When Tl3PoF (Pm-3m) is calculated with HSE06 hybrid DFT (remark: doubtful: the gap is so narrow that the bands may be crossed or inverted), the calculated min. direct gap is 0.884 eV.

When BaGaSiF (P4/nmm) (using the BaAlSiF cell parameters) is calculated with HSE06 hybrid DFT (remark: doubtful), the near-Fermi-level density of states (DOS, window half-width ≈ 0.2 eV) is 0.068 states/eV per atom.

When Cs3InF4 (R3m) is calculated with HSE06 hybrid DFT, the calculated density is 4.473 g/cc, the average nearest-neighbor distance is 2.612 Å, the cell length a is 8.547 Å, the unit cell dimension c is 10.38 Å and the ⟨d⟩ from the In site to its 3 NNs is 2.214 Å.

We ran r2SCAN meta-GGA on Hf5TiRh8In2 (P2/m) (-2.4% equibiaxial strain in (100)) and found that its V/N is 16.6 Å³/atom.

When SiGe2 (Fddd) is calculated with PET-OMat-S (machine-learned potential) (remark: doubtful: it relaxed to a cell whose proportions differ from the given one's by over 8%), the V/N is 18.1 Å³/atom.

When V4Fe4Co (I4/mmm) is calculated with r2SCAN meta-GGA (remark: doubtful), the near-Fermi-level density of states (DOS, window half-width ≈ 0.2 eV) is 0.663 states/eV per atom, the spin polarisation in the vicinity of the Fermi level is -50.58 % and the largest atomic spin magnetic moment is 2.060 μ_B.

When C10H8Br2F2Sb2Pt (P-1) (+1% biaxial strain in the (100) plane) is calculated with rVV10, the E(ε) − E(0) is 0.235 meV/atom and the direction-averaged in-plane stress σip (positive for tension) is 0.277 GPa.

When ordered MgS0.8Te0.2 (I-4) is calculated with DFT (PBEsol), the V/N is 24.3 Å³/atom.

We ran HSE06 hybrid DFT on Ru3Ir2Ni2 (R-3m) (+1% biaxial strain in the (10-10) plane) and found that its near-Fermi-level density of states (DOS, window half-width ≈ 0.2 eV) is 0.843 states/eV per atom.

When kesterite CZGeSe is calculated with DFT-LDA (remark: doubtful: it includes the strain energy of another functional's geometry), the formation enthalpy is -0.31 eV/atom.

When Fe3Al2Si4 (Cmcm) is calculated with HSE06 hybrid DFT, the calculated energy band gap is 0.00 eV.

When Ti2Ru7 (Fmmm) (+1% uniaxial strain along [001]) is calculated with HSE06 hybrid DFT, the calculated energy band gap is 0.00 eV.

We ran r2SCAN meta-GGA on Cu4Ag3In3Sn2 (R3m) and found that its V/N is 19.7 Å³/atom.

We ran SevenNet-0 (machine-learned potential) on BiInTeSe (R3m) (remark: doubtful: it relaxed to a cell whose proportions differ from the given one's by over 8%; without LO-TO splitting) and found that its highest optical phonon frequency at Γ is 123 cm^-1.

We ran r2SCAN meta-GGA on Sc5Sb4S (I4/mmm) and found that its V/N is 24.0 Å³/atom.

When TiCr2Ag9 (P4/mmm) (on the lattice of TiCr2Pt9) is calculated with HSE06 hybrid DFT, the near-Fermi-level density of states (DOS, window half-width ≈ 0.4 eV) is 0.306 states/eV per atom, the spin polarisation in the vicinity of the Fermi level is -9.36 % and the largest atomic spin magnetic moment is 4.149 μ_B.

We ran DFT (PBEsol) on Cs2LiVI6 (P-3m1) (ε = +3% along [0001], all other strain components zero) and found that its near-Fermi-level density of states (DOS, window half-width ≈ 0.2 eV) is 0.679 states/eV per atom, its spin polarisation in the vicinity of the Fermi level is 100 %, its largest atomic spin magnetic moment is 1.871 μ_B, its E(ε) − E(0) is 2.311 meV/atom and its σ_uniaxial (tensile > 0) is 0.605 GPa.

We ran DFT (PBEsol) on CoSeS (Pmn2_1) (magnetic moments reversed on every other (110) plane) and found that its V/N is 15.0 Å³/atom.

When CuBSSe (Cc) (at 4 GPa) is calculated with DFT (PBEsol), the V/N is 14.6 Å³/atom.

We ran rSCAN on Hf3Zr2NbN6 (P3m1) and found that its near-Fermi-level density of states (DOS, window half-width ≈ 0.4 eV) is 0.273 states/eV per atom.

When Ru4Co2PdNi (Amm2) is calculated with DFT (PBEsol), the V/N is 12.4 Å³/atom.

We ran r2SCAN meta-GGA on PdNi2Si2 (I4/mmm) (pressurized to 6 GPa) and found that its volume change is -3.328 %.

We ran r2SCAN meta-GGA on ZrPtSi (Pnma) and found that its longest Pt–X distance (X = first-shell neighbor) is 2.563 Å.

We ran rev-vdW-DF2 on I2Br (C2) and found that its me* is 0.70 mₑ.